{"formula": "SiSe", "sg": "Cmc21", "xc": "HSE06 hybrid DFT", "formation energy [eV/atom]": -0.34}